Relaxed structures from a DFT study of Cu substituting for Al at the Σ5 (210)[001] symmetric tilt grain boundary in CsCl-type NiAl

They can include metastable forms and reference structures, such as a clean host or a free molecule. Learned potentials proposed many of the starting structures, and made any amorphous part.

A periodic cell (Al87CuNi88), relaxed in r2SCAN with the first 24 atoms held:
176
Lattice="5.7275 6.4036 0 -5.7275 6.4036 0 0 0 28.8485" pbc="T T T"
Al -2.148 4.396 0.746
Al 0.716 4.396 0.746
Al 3.58 4.396 0.746
Al 0.716 10.8 0.746
Ni -3.58 6.177 1.605
Ni -0.716 6.177 1.605
Ni 2.148 6.177 1.605
Ni 5.012 6.177 1.605
Al 0.716 1.721 1.888
Al -2.148 8.125 1.888
Al 0.716 8.125 1.888
Al 3.58 8.125 1.888
Ni -2.148 4.043 27.233
Ni 0.716 4.044 27.233
Ni 3.58 4.043 27.233
Ni 0.716 10.447 27.233
Al -0.716 2.226 28.099
Al -3.58 8.63 28.099
Al -0.716 8.63 28.099
Al 2.148 8.63 28.099
Ni -5.012 6.721 28.502
Ni -2.148 6.721 28.502
Ni 0.716 6.721 28.502
Ni 3.58 6.721 28.502
Ni -0.716 3.613 2.638
Ni 2.148 3.613 2.639
Ni -0.716 10.017 2.639
Ni 2.148 10.017 2.638
Al -2.147 5.538 3.392
Al 0.716 5.539 3.391
Al 3.58 5.539 3.39
Al 0.716 11.942 3.391
Ni -0.715 1.115 3.925
Ni -3.579 7.517 3.926
Ni -0.717 7.517 3.926
Ni 2.147 7.519 3.925
Al -2.148 2.992 4.581
Al 0.718 2.991 4.582
Al -2.148 9.394 4.582
Al 0.714 9.395 4.582
Ni -3.581 4.889 5.271
Ni -0.715 4.889 5.271
Ni 2.148 4.89 5.269
Ni -0.717 11.294 5.269
Al -5.012 6.831 5.877
Al -2.148 6.828 5.88
Al 0.715 6.831 5.877
Al 3.579 6.833 5.875
Ni -0.714 2.335 6.489
Ni -3.578 8.735 6.494
Ni -0.719 8.735 6.494
Ni 2.145 8.739 6.489
Al -2.149 4.268 7.179
Al 0.72 4.266 7.18
Al 3.579 4.266 7.177
Al 0.71 10.67 7.18
Ni -3.586 6.201 7.824
Ni -0.713 6.201 7.824
Ni 2.149 6.207 7.816
Ni 5.008 6.206 7.817
Al 0.715 1.721 8.437
Al -2.149 8.116 8.444
Al 0.714 8.124 8.437
Al 3.578 8.131 8.433
Ni 2.158 3.649 9.101
Ni -0.71 3.663 9.096
Ni -0.73 10.053 9.1
Ni 2.138 10.066 9.096
Al 3.578 5.558 9.744
Al -2.15 5.556 9.75
Al 0.734 5.553 9.757
Al 0.694 11.957 9.756
Ni -0.723 1.08 10.364
Ni -3.591 7.46 10.376
Ni -0.709 7.46 10.376
Ni 2.15 7.483 10.364
Al -2.15 3.012 10.969
Al 0.72 3.002 10.972
Al -2.15 9.387 11.004
Al 0.708 9.405 10.971
Ni -3.602 4.887 11.691
Ni -0.699 4.887 11.691
Ni 2.189 4.872 11.711
Ni -0.76 11.276 11.71
Al -5.037 6.825 12.309
Al -2.15 6.821 12.31
Al 0.736 6.824 12.309
Al 3.577 6.842 12.287
Ni -0.722 2.367 12.805
Ni -3.611 8.719 12.794
Ni -0.688 8.719 12.794
Ni 2.148 8.771 12.805
Al -2.15 4.179 13.68
Al 0.768 4.173 13.68
Al 0.659 10.577 13.681
Cu 3.577 4.027 13.916
Ni -3.6 6.077 14.075
Ni -0.7 6.077 14.075
Ni 2.191 6.1 14.074
Ni 4.963 6.1 14.074
Al -0.713 2.01 15.158
Al -3.567 8.423 15.151
Al -0.736 8.423 15.15
Al 2.137 8.414 15.158
Ni -5.016 6.637 16.015
Ni -2.151 6.628 16.016
Ni 0.713 6.636 16.015
Ni 3.576 6.652 16.038
Al -3.589 4.682 16.299
Al -0.714 4.682 16.299
Al 2.16 4.686 16.271
Al -0.737 11.09 16.271
Ni 0.724 2.796 17.049
Ni 0.699 9.199 17.048
Ni -2.152 2.794 17.054
Ni -2.152 9.195 17.059
Al -0.712 0.873 17.808
Al -3.582 7.267 17.801
Al -0.721 7.267 17.801
Al 2.138 7.276 17.808
Ni -2.151 5.284 18.335
Ni 0.722 5.286 18.329
Ni 3.577 5.291 18.337
Ni 0.704 11.69 18.329
Al -0.714 3.414 18.992
Al 2.148 3.412 18.994
Al -0.722 9.816 18.994
Al 2.14 9.817 18.992
Ni 0.718 1.515 19.683
Ni -2.151 7.912 19.685
Ni 0.708 7.918 19.683
Ni 3.577 7.92 19.68
Al -3.584 5.972 20.285
Al -0.717 5.972 20.285
Al 2.146 5.976 20.287
Al 5.009 5.976 20.287
Ni -2.15 4.069 20.9
Ni 0.717 4.07 20.904
Ni 3.578 4.07 20.906
Ni 0.711 10.473 20.904
Al -0.717 2.136 21.59
Al -3.581 8.539 21.592
Al -0.718 8.539 21.592
Al 2.145 8.539 21.59
Ni -5.013 6.599 22.226
Ni -2.149 6.599 22.226
Ni 0.714 6.599 22.226
Ni 3.578 6.601 22.226
Al -3.581 4.679 22.85
Al -0.717 4.679 22.85
Al 2.147 4.68 22.852
Al -0.717 11.084 22.852
Ni -2.148 2.743 23.509
Ni 0.715 2.742 23.512
Ni -2.149 9.147 23.511
Ni 0.715 9.146 23.512
Al -0.717 0.838 24.157
Al -3.58 7.241 24.157
Al -0.717 7.241 24.157
Al 2.147 7.241 24.157
Ni -2.148 5.327 24.791
Ni 0.715 5.327 24.791
Ni 3.579 5.327 24.793
Ni 0.716 11.73 24.791
Al -0.717 3.397 25.392
Al 2.147 3.397 25.392
Al -0.716 9.8 25.392
Al 2.148 9.8 25.392
Ni 0.716 1.508 26.103
Ni -2.148 7.911 26.103
Ni 0.716 7.911 26.103
Ni 3.58 7.91 26.103
Al -3.58 5.968 26.725
Al -0.716 5.969 26.725
Al 2.148 5.969 26.726
Al 5.012 5.968 26.725

A periodic cell (Al87CuNi88), relaxed in r2SCAN with the first 24 atoms held:
176
Lattice="5.7275 6.4036 0 -5.7275 6.4036 0 0 0 28.8485" pbc="T T T"
Al -2.148 4.396 0.746
Al 0.716 4.396 0.746
Al 3.58 4.396 0.746
Al 0.716 10.8 0.746
Ni -3.58 6.177 1.605
Ni -0.716 6.177 1.605
Ni 2.148 6.177 1.605
Ni 5.012 6.177 1.605
Al 0.716 1.721 1.888
Al -2.148 8.125 1.888
Al 0.716 8.125 1.888
Al 3.58 8.125 1.888
Ni -2.148 4.043 27.233
Ni 0.716 4.044 27.233
Ni 3.58 4.043 27.233
Ni 0.716 10.447 27.233
Al -0.716 2.226 28.099
Al -3.58 8.63 28.099
Al -0.716 8.63 28.099
Al 2.148 8.63 28.099
Ni -5.012 6.721 28.502
Ni -2.148 6.721 28.502
Ni 0.716 6.721 28.502
Ni 3.58 6.721 28.502
Ni -0.716 3.613 2.637
Ni 2.147 3.613 2.64
Ni -0.715 10.017 2.639
Ni 2.148 10.017 2.637
Al -2.148 5.541 3.39
Al 0.714 5.54 3.389
Al 3.58 5.539 3.389
Al 0.718 11.944 3.389
Ni -0.716 1.116 3.924
Ni -3.58 7.521 3.926
Ni -0.716 7.521 3.926
Ni 2.147 7.519 3.924
Al -2.148 2.994 4.579
Al 0.714 2.993 4.583
Al -2.148 9.397 4.583
Al 0.717 9.396 4.583
Ni -3.577 4.894 5.269
Ni -0.719 4.894 5.269
Ni 2.144 4.891 5.263
Ni -0.713 11.295 5.262
Al -5.012 6.834 5.876
Al -2.148 6.838 5.876
Al 0.715 6.834 5.876
Al 3.579 6.83 5.874
Ni -0.721 2.331 6.489
Ni -3.579 8.741 6.501
Ni -0.718 8.742 6.501
Ni 2.152 8.735 6.489
Al -2.149 4.265 7.179
Al 0.705 4.271 7.171
Al 3.579 4.271 7.166
Al 0.725 10.675 7.17
Ni -3.571 6.217 7.814
Ni -0.728 6.216 7.814
Ni 2.149 6.2 7.816
Ni 5.007 6.201 7.816
Al 0.709 1.715 8.434
Al 0.719 8.118 8.434
Al 3.578 8.115 8.441
Al -2.149 8.147 8.473
Ni -0.684 10.071 9.049
Ni -0.719 3.645 9.1
Ni 2.113 3.666 9.05
Ni 2.147 10.049 9.1
Al -2.15 5.546 9.739
Al 0.71 5.559 9.739
Al 0.718 11.962 9.738
Al 3.578 5.521 9.753
Ni -0.715 1.061 10.378
Ni -3.59 7.444 10.367
Ni -0.711 7.444 10.367
Ni 2.142 7.465 10.378
Cu -2.149 9.409 10.9
Al -2.15 2.988 10.978
Al 0.757 2.995 10.963
Al 0.67 9.398 10.962
Ni -3.592 4.873 11.679
Ni -0.709 4.873 11.679
Ni 2.147 4.902 11.688
Ni -0.718 11.306 11.688
Al -5.005 6.826 12.31
Al -2.15 6.829 12.281
Al 0.705 6.825 12.309
Al 3.577 6.843 12.316
Ni -0.688 2.35 12.8
Ni -3.542 8.762 12.797
Ni -0.757 8.762 12.797
Ni 2.114 8.754 12.8
Al -2.15 4.145 13.662
Al 0.722 4.163 13.674
Al 3.578 4.181 13.652
Al 0.706 10.567 13.675
Ni -3.564 6.063 14.075
Ni -0.736 6.062 14.075
Ni 2.138 6.082 14.082
Ni 5.017 6.082 14.081
Al -3.584 8.401 15.149
Al -0.719 8.401 15.149
Al -0.72 1.997 15.166
Al 2.145 8.401 15.166
Ni -5.005 6.622 16.024
Ni -2.151 6.626 16.026
Ni 0.703 6.621 16.025
Ni 3.576 6.621 16.028
Al -3.58 4.671 16.309
Al -0.722 4.67 16.309
Al 2.144 4.675 16.306
Al -0.719 11.079 16.306
Ni -2.152 2.777 17.059
Ni 0.717 2.78 17.052
Ni -2.151 9.185 17.053
Ni 0.707 9.184 17.052
Al -0.716 0.855 17.807
Al -3.581 7.261 17.811
Al -0.72 7.261 17.811
Al 2.142 7.258 17.807
Ni -2.15 5.278 18.344
Ni 0.713 5.279 18.342
Ni 3.577 5.28 18.344
Ni 0.714 11.682 18.342
Al -0.717 3.402 18.997
Al 2.145 3.404 18.997
Al -0.719 9.807 18.998
Al 2.144 9.806 18.997
Ni 0.714 1.506 19.686
Ni -2.15 7.91 19.687
Ni 0.713 7.91 19.686
Ni 3.577 7.91 19.683
Al -3.582 5.967 20.293
Al -0.718 5.967 20.293
Al 2.145 5.968 20.292
Al 5.01 5.968 20.292
Ni -2.15 4.062 20.907
Ni 0.714 4.062 20.907
Ni 3.578 4.063 20.906
Ni 0.714 10.466 20.907
Al -0.718 2.129 21.593
Al -3.582 8.533 21.594
Al -0.717 8.533 21.594
Al 2.147 8.533 21.593
Ni -5.013 6.594 22.23
Ni -2.149 6.595 22.231
Ni 0.715 6.594 22.231
Ni 3.578 6.595 22.229
Al -3.581 4.674 22.854
Al -0.717 4.674 22.854
Al 2.147 4.674 22.854
Al -0.717 11.078 22.854
Ni -2.148 2.739 23.513
Ni 0.715 2.738 23.513
Ni -2.149 9.142 23.513
Ni 0.716 9.142 23.513
Al -0.717 0.834 24.159
Al -3.58 7.238 24.159
Al -0.717 7.238 24.159
Al 2.148 7.238 24.159
Ni -2.148 5.324 24.793
Ni 0.716 5.324 24.793
Ni 3.579 5.324 24.793
Ni 0.715 11.727 24.793
Al -0.716 3.395 25.393
Al 2.147 3.394 25.393
Al -0.716 9.798 25.393
Al 2.148 9.798 25.393
Ni 0.716 1.506 26.104
Ni -2.148 7.909 26.105
Ni 0.716 7.909 26.104
Ni 3.58 7.91 26.104
Al -3.58 5.967 26.726
Al -0.716 5.968 26.726
Al 2.148 5.968 26.726
Al 5.012 5.967 26.726

A periodic cell (Al87CuNi88), relaxed in r2SCAN with the first 24 atoms held:
176
Lattice="5.7275 6.4036 0 -5.7275 6.4036 0 0 0 28.8485" pbc="T T T"
Al -2.148 4.396 0.746
Al 0.716 4.396 0.746
Al 3.58 4.396 0.746
Al 0.716 10.8 0.746
Ni -3.58 6.177 1.605
Ni -0.716 6.177 1.605
Ni 2.148 6.177 1.605
Ni 5.012 6.177 1.605
Al 0.716 1.721 1.888
Al -2.148 8.125 1.888
Al 0.716 8.125 1.888
Al 3.58 8.125 1.888
Ni -2.148 4.043 27.233
Ni 0.716 4.044 27.233
Ni 3.58 4.043 27.233
Ni 0.716 10.447 27.233
Al -0.716 2.226 28.099
Al -3.58 8.63 28.099
Al -0.716 8.63 28.099
Al 2.148 8.63 28.099
Ni -5.012 6.721 28.502
Ni -2.148 6.721 28.502
Ni 0.716 6.721 28.502
Ni 3.58 6.721 28.502
Ni -0.716 3.615 2.639
Ni 2.148 3.615 2.639
Ni -0.715 10.019 2.638
Ni 2.149 10.019 2.639
Al -2.147 5.542 3.391
Al 0.716 5.542 3.391
Al 3.58 5.542 3.391
Al 0.717 11.946 3.39
Ni -0.716 1.118 3.925
Ni -3.579 7.522 3.925
Ni -0.716 7.523 3.925
Ni 2.147 7.522 3.925
Al -2.148 2.996 4.582
Al 0.716 2.996 4.582
Al -2.147 9.401 4.581
Al 0.715 9.401 4.581
Ni -3.579 4.895 5.269
Ni -0.716 4.894 5.271
Ni 2.147 4.895 5.269
Ni -0.716 11.3 5.268
Al -5.011 6.838 5.876
Al -2.147 6.838 5.876
Al 0.714 6.838 5.876
Al 3.578 6.838 5.876
Ni -0.716 2.341 6.492
Ni -3.579 8.745 6.49
Ni -0.716 8.746 6.492
Ni 2.146 8.745 6.49
Al -2.149 4.274 7.181
Al 0.715 4.274 7.181
Al 3.579 4.277 7.178
Al 0.715 10.68 7.178
Ni -3.579 6.214 7.816
Ni -0.717 6.212 7.818
Ni 2.145 6.214 7.816
Ni 5.01 6.218 7.816
Al 0.717 1.735 8.438
Al -2.147 8.136 8.438
Al 0.712 8.136 8.438
Al 3.576 8.138 8.438
Ni -0.717 3.669 9.106
Ni 2.151 3.669 9.101
Ni -0.718 10.076 9.099
Ni 2.141 10.073 9.101
Al 3.579 5.577 9.745
Al 0.714 11.98 9.745
Al -2.152 5.571 9.75
Al 0.717 5.571 9.75
Ni -0.718 1.095 10.37
Ni -3.572 7.494 10.373
Ni -0.718 7.484 10.377
Ni 2.137 7.494 10.373
Al -2.157 3.018 10.985
Al 0.721 3.018 10.985
Al -2.141 9.418 10.985
Al 0.707 9.418 10.984
Ni -3.598 4.901 11.7
Ni -0.718 4.901 11.694
Ni 2.162 4.901 11.7
Ni -0.718 11.309 11.691
Al -2.15 6.844 12.313
Al 0.715 6.844 12.313
Al -5.004 6.861 12.288
Al 3.568 6.861 12.288
Ni -0.718 2.372 12.818
Ni -3.565 8.779 12.829
Ni -0.717 8.766 12.833
Ni 2.13 8.778 12.829
Al -2.156 4.189 13.69
Al 0.72 4.189 13.69
Al 3.605 4.192 13.733
Al 0.688 10.595 13.734
Ni 5.01 6.163 14.036
Ni -3.6 6.095 14.082
Ni -0.718 6.1 14.088
Ni 2.165 6.095 14.083
Al -0.719 2.031 15.179
Al -3.602 8.388 15.184
Al -0.719 8.428 15.211
Al 2.163 8.387 15.184
Ni -5.066 6.607 16.017
Ni -2.168 6.608 16.028
Ni 0.729 6.607 16.028
Ni 3.63 6.606 16.018
Cu -0.72 10.945 16.122
Al -3.638 4.664 16.31
Al -0.72 4.681 16.316
Al 2.199 4.664 16.311
Ni -2.147 2.792 17.069
Ni 0.708 2.792 17.069
Ni -2.195 9.138 17.093
Ni 0.756 9.138 17.093
Al -0.719 0.859 17.818
Al -3.607 7.246 17.803
Al -0.719 7.243 17.803
Al 2.169 7.246 17.803
Ni -2.173 5.277 18.341
Ni 0.735 5.277 18.342
Ni 3.61 5.27 18.332
Ni 0.679 11.673 18.331
Al -0.719 3.41 19.006
Al 2.148 3.4 19.007
Al -0.719 9.791 18.969
Al 2.141 9.804 19.007
Ni 0.708 1.503 19.692
Ni -2.158 7.891 19.677
Ni 0.721 7.891 19.677
Ni 3.583 7.907 19.692
Al -3.598 5.957 20.284
Al -0.718 5.959 20.286
Al 2.162 5.957 20.284
Al 5.009 5.961 20.295
Ni 3.59 4.049 20.908
Ni -2.157 4.063 20.908
Ni 0.721 4.063 20.908
Ni 0.701 10.453 20.908
Al -0.718 2.131 21.598
Al -3.581 8.528 21.592
Al -0.718 8.52 21.585
Al 2.146 8.528 21.592
Ni -5.015 6.594 22.23
Ni -2.154 6.59 22.221
Ni 0.719 6.59 22.221
Ni 3.58 6.594 22.23
Al -3.585 4.672 22.852
Al -0.717 4.674 22.852
Al 2.15 4.672 22.852
Al -0.717 11.076 22.856
Ni -2.151 2.739 23.514
Ni 0.717 2.739 23.514
Ni -2.146 9.139 23.507
Ni 0.712 9.139 23.508
Al -0.717 0.835 24.159
Al -3.579 7.236 24.157
Al -0.717 7.234 24.154
Al 2.146 7.236 24.157
Ni -2.149 5.321 24.792
Ni 0.716 5.321 24.792
Ni 3.579 5.324 24.792
Ni 0.715 11.727 24.793
Al -0.716 3.394 25.393
Al 2.15 3.393 25.392
Al -0.716 9.796 25.392
Al 2.145 9.797 25.392
Ni 0.717 1.506 26.104
Ni -2.147 7.907 26.102
Ni 0.715 7.907 26.103
Ni 3.578 7.909 26.104
Al -3.58 5.967 26.726
Al -0.716 5.967 26.725
Al 2.148 5.967 26.726
Al 5.012 5.967 26.726

A periodic cell (Al87CuNi88), relaxed in r2SCAN with the first 24 atoms held:
176
Lattice="5.7275 6.4036 0 -5.7275 6.4036 0 0 0 28.8485" pbc="T T T"
Al -2.148 4.396 0.746
Al 0.716 4.396 0.746
Al 3.58 4.396 0.746
Al 0.716 10.8 0.746
Ni -3.58 6.177 1.605
Ni -0.716 6.177 1.605
Ni 2.148 6.177 1.605
Ni 5.012 6.177 1.605
Al 0.716 1.721 1.888
Al -2.148 8.125 1.888
Al 0.716 8.125 1.888
Al 3.58 8.125 1.888
Ni -2.148 4.043 27.233
Ni 0.716 4.044 27.233
Ni 3.58 4.043 27.233
Ni 0.716 10.447 27.233
Al -0.716 2.226 28.099
Al -3.58 8.63 28.099
Al -0.716 8.63 28.099
Al 2.148 8.63 28.099
Ni -5.012 6.721 28.502
Ni -2.148 6.721 28.502
Ni 0.716 6.721 28.502
Ni 3.58 6.721 28.502
Ni -0.716 3.613 2.638
Ni 2.148 3.613 2.639
Ni -0.716 10.017 2.638
Ni 2.148 10.017 2.639
Al -2.147 5.538 3.389
Al 0.716 5.538 3.389
Al 3.58 5.538 3.39
Al 0.716 11.942 3.39
Ni -0.716 1.114 3.925
Ni -3.58 7.518 3.924
Ni -0.716 7.518 3.924
Ni 2.148 7.518 3.924
Al -2.148 2.991 4.58
Al 0.716 2.99 4.58
Al -2.148 9.394 4.58
Al 0.716 9.394 4.58
Ni -3.58 4.888 5.267
Ni -0.716 4.888 5.266
Ni 2.148 4.887 5.266
Ni -0.716 11.29 5.266
Al -5.013 6.829 5.874
Al -2.148 6.829 5.874
Al 0.716 6.829 5.874
Al 3.58 6.829 5.874
Ni -0.716 2.331 6.49
Ni -3.581 8.734 6.489
Ni -0.716 8.734 6.489
Ni 2.148 8.734 6.489
Al -2.148 4.264 7.174
Al 0.715 4.264 7.174
Al 3.579 4.264 7.175
Al 0.716 10.667 7.175
Ni -3.581 6.201 7.812
Ni -0.717 6.203 7.812
Ni 2.147 6.201 7.812
Ni 5.011 6.2 7.814
Al 0.714 1.716 8.438
Al -2.149 8.121 8.436
Al 0.716 8.121 8.436
Al 3.579 8.12 8.438
Ni -0.718 3.652 9.091
Ni 2.145 3.653 9.092
Ni -0.717 10.058 9.093
Ni 2.147 10.056 9.092
Al -2.149 5.557 9.74
Al 0.714 5.557 9.74
Al 3.577 5.557 9.743
Al 0.716 11.96 9.743
Ni -0.717 1.062 10.381
Ni -3.581 7.47 10.376
Ni -0.718 7.471 10.373
Ni 2.146 7.47 10.376
Al -2.149 2.994 10.973
Al 0.714 2.994 10.972
Al -2.148 9.403 10.972
Al 0.713 9.402 10.972
Ni -3.577 4.885 11.688
Ni -0.718 4.882 11.682
Ni 2.142 4.886 11.688
Ni -0.717 11.293 11.686
Al -5.006 6.824 12.32
Al -2.145 6.828 12.306
Al 0.71 6.828 12.306
Al 3.571 6.824 12.32
Ni -0.717 2.339 12.81
Ni -3.575 8.752 12.808
Ni -0.718 8.755 12.814
Ni 2.14 8.752 12.808
Al -2.144 4.152 13.675
Al 0.71 4.153 13.674
Al 3.577 4.169 13.679
Al 0.716 10.572 13.679
Ni -3.554 6.067 14.096
Ni -0.717 6.068 14.088
Ni 2.121 6.068 14.095
Ni 5.01 6.075 14.091
Al -0.718 1.987 15.172
Al -3.573 8.391 15.165
Al -0.718 8.396 15.187
Al 2.137 8.392 15.165
Ni -4.994 6.623 16.038
Ni 0.693 6.618 16.05
Ni 3.558 6.623 16.038
Ni -2.127 6.618 16.051
Al -3.579 4.668 16.307
Al -0.718 4.662 16.312
Al 2.143 4.667 16.306
Al -0.718 11.086 16.308
Ni -2.157 9.199 17.042
Ni 0.722 9.2 17.041
Ni -2.156 2.769 17.058
Ni 0.719 2.768 17.058
Al -0.718 0.85 17.808
Al -3.549 7.262 17.821
Al 2.113 7.262 17.822
Cu -0.717 7.295 17.874
Ni -2.145 5.263 18.332
Ni 0.707 5.264 18.331
Ni 3.578 5.274 18.343
Ni 0.714 11.677 18.343
Al -0.718 3.395 18.998
Al 2.136 3.41 18.997
Al -0.717 9.764 18.981
Al 2.156 9.813 18.998
Ni 0.712 1.498 19.683
Ni -2.191 7.924 19.724
Ni 0.755 7.923 19.725
Ni 3.581 7.902 19.683
Al -0.717 6.002 20.245
Al -3.583 5.964 20.291
Al 2.148 5.964 20.291
Al 5.01 5.961 20.29
Ni -2.135 4.08 20.905
Ni 0.701 4.079 20.905
Ni 3.579 4.06 20.897
Ni 0.713 10.463 20.898
Al -0.717 2.133 21.59
Al -3.591 8.541 21.597
Al -0.717 8.54 21.597
Al 2.157 8.542 21.597
Ni -5.016 6.596 22.23
Ni -2.146 6.602 22.219
Ni 0.713 6.602 22.22
Ni 3.582 6.597 22.23
Al -3.58 4.68 22.849
Al 2.147 4.68 22.849
Al -0.716 4.686 22.85
Al -0.717 11.079 22.851
Ni -2.146 2.747 23.51
Ni 0.713 2.746 23.51
Ni -2.151 9.147 23.515
Ni 0.719 9.147 23.514
Al -0.716 0.839 24.16
Al -3.581 7.242 24.156
Al -0.716 7.243 24.156
Al 2.149 7.242 24.156
Ni -2.148 5.329 24.788
Ni 0.716 5.33 24.788
Ni 3.579 5.327 24.791
Ni 0.716 11.73 24.791
Al -0.716 3.399 25.392
Al 2.146 3.398 25.392
Al -0.716 9.8 25.392
Al 2.149 9.801 25.393
Ni 0.716 1.508 26.104
Ni -2.149 7.91 26.102
Ni 0.717 7.91 26.103
Ni 3.58 7.911 26.105
Al -3.579 5.968 26.725
Al -0.716 5.969 26.724
Al 2.148 5.969 26.725
Al 5.012 5.969 26.725

A periodic cell (Al87CuNi88), relaxed in r2SCAN with the first 24 atoms held:
176
Lattice="5.7275 6.4036 0 -5.7275 6.4036 0 0 0 28.8485" pbc="T T T"
Al -2.148 4.396 0.746
Al 0.716 4.396 0.746
Al 3.58 4.396 0.746
Al 0.716 10.8 0.746
Ni -3.58 6.177 1.605
Ni -0.716 6.177 1.605
Ni 2.148 6.177 1.605
Ni 5.012 6.177 1.605
Al 0.716 1.721 1.888
Al -2.148 8.125 1.888
Al 0.716 8.125 1.888
Al 3.58 8.125 1.888
Ni -2.148 4.043 27.233
Ni 0.716 4.044 27.233
Ni 3.58 4.043 27.233
Ni 0.716 10.447 27.233
Al -0.716 2.226 28.099
Al -3.58 8.63 28.099
Al -0.716 8.63 28.099
Al 2.148 8.63 28.099
Ni -5.012 6.721 28.502
Ni -2.148 6.721 28.502
Ni 0.716 6.721 28.502
Ni 3.58 6.721 28.502
Ni -0.716 3.611 2.637
Ni 2.148 3.612 2.637
Ni -0.716 10.016 2.637
Ni 2.149 10.016 2.637
Al -2.147 5.535 3.388
Al 0.716 5.535 3.389
Al 3.579 5.535 3.388
Al 0.717 11.938 3.388
Ni -0.716 1.11 3.923
Ni -3.58 7.514 3.924
Ni -0.716 7.513 3.924
Ni 2.148 7.513 3.923
Al -2.148 2.985 4.578
Al 0.715 2.985 4.578
Al -2.148 9.388 4.577
Al 0.716 9.389 4.577
Ni -3.58 4.881 5.265
Ni -0.716 4.881 5.266
Ni 2.147 4.88 5.265
Ni -0.716 11.285 5.262
Al -5.013 6.821 5.871
Al -2.148 6.82 5.872
Al 0.715 6.82 5.872
Al 3.579 6.821 5.871
Ni -0.717 2.322 6.487
Ni -3.579 8.725 6.484
Ni -0.716 8.725 6.483
Ni 2.147 8.725 6.484
Al -2.15 4.252 7.172
Al 0.716 4.252 7.172
Al 3.58 4.253 7.17
Al 0.713 10.656 7.17
Ni -3.584 6.188 7.808
Ni -0.717 6.187 7.812
Ni 2.149 6.188 7.808
Ni 5.01 6.189 7.808
Al 0.715 1.705 8.43
Al -2.149 8.105 8.429
Al 0.714 8.105 8.429
Al 3.578 8.109 8.43
Ni -0.718 3.637 9.089
Ni 2.153 3.636 9.085
Ni -0.718 10.04 9.087
Ni 2.139 10.04 9.085
Al -2.157 5.535 9.735
Al 0.721 5.536 9.735
Al 3.582 5.541 9.739
Al 0.709 11.944 9.739
Ni -0.718 1.06 10.367
Ni -0.719 7.441 10.359
Ni -3.586 7.454 10.364
Ni 2.149 7.454 10.364
Al -2.158 2.982 10.969
Al 0.722 2.982 10.968
Al -2.143 9.377 10.967
Al 0.707 9.377 10.967
Ni -3.6 4.86 11.688
Ni -0.718 4.86 11.666
Ni 2.164 4.86 11.688
Ni -0.719 11.27 11.693
Al -5.014 6.814 12.3
Al -2.154 6.794 12.287
Al 0.717 6.795 12.287
Al 3.578 6.814 12.3
Ni -0.718 2.34 12.799
Ni -3.567 8.73 12.81
Ni -0.719 8.702 12.775
Ni 2.131 8.731 12.81
Al 3.591 4.142 13.7
Al -2.151 4.157 13.668
Al 0.715 4.157 13.668
Al 0.699 10.546 13.699
Ni -3.574 6.079 14.082
Ni -0.718 6.072 14.074
Ni 2.137 6.079 14.082
Ni 5.01 6.08 14.078
Al -0.719 2.008 15.155
Al -3.494 8.425 15.17
Al 2.055 8.425 15.169
Cu -0.718 8.662 15.185
Ni -5.003 6.647 16.014
Ni 3.565 6.647 16.014
Ni -2.091 6.654 16.002
Ni 0.653 6.654 16.002
Al -3.561 4.717 16.313
Al -0.719 4.673 16.305
Al 2.123 4.717 16.312
Al -0.719 11.078 16.3
Ni -2.163 2.794 17.042
Ni 0.724 2.794 17.042
Ni -2.192 9.237 17.134
Ni 0.753 9.237 17.134
Al -0.719 0.873 17.794
Al -3.568 7.276 17.795
Al -0.719 7.333 17.79
Al 2.13 7.276 17.795
Ni -2.127 5.309 18.342
Ni 0.69 5.309 18.342
Ni 3.566 5.312 18.344
Ni 0.724 11.716 18.344
Al -0.719 3.415 18.99
Al 2.127 3.434 19.01
Al -0.718 9.848 19.015
Al 2.164 9.838 19.011
Ni 0.713 1.512 19.675
Ni -2.152 7.941 19.683
Ni 0.716 7.941 19.684
Ni 3.577 7.916 19.675
Al -3.574 5.989 20.29
Al -0.718 5.998 20.288
Al 2.138 5.989 20.29
Al 5.01 5.985 20.292
Ni -2.139 4.083 20.911
Ni 0.703 4.083 20.911
Ni 3.569 4.086 20.916
Ni 0.723 10.489 20.915
Al -0.718 2.142 21.588
Al -3.587 8.552 21.591
Al -0.717 8.557 21.593
Al 2.152 8.552 21.591
Ni -5.011 6.609 22.228
Ni -2.148 6.62 22.225
Ni 0.713 6.62 22.225
Ni 3.577 6.609 22.228
Al -3.575 4.692 22.856
Al -0.717 4.694 22.857
Al 2.141 4.692 22.856
Al -0.717 11.094 22.856
Ni -2.146 2.752 23.511
Ni 0.713 2.752 23.51
Ni -2.151 9.157 23.511
Ni 0.718 9.157 23.511
Al -0.716 0.844 24.158
Al -3.581 7.249 24.158
Al 2.148 7.25 24.158
Al -0.717 7.252 24.158
Ni -2.147 5.336 24.796
Ni 0.714 5.336 24.796
Ni 3.578 5.333 24.794
Ni 0.717 11.736 24.794
Al -0.716 3.402 25.393
Al 2.146 3.402 25.392
Al -0.716 9.805 25.392
Al 2.149 9.806 25.392
Ni 0.716 1.511 26.104
Ni -2.149 7.915 26.104
Ni 0.717 7.915 26.104
Ni 3.58 7.915 26.104
Al -3.58 5.971 26.727
Al -0.716 5.972 26.727
Al 2.148 5.971 26.727
Al 5.012 5.97 26.726
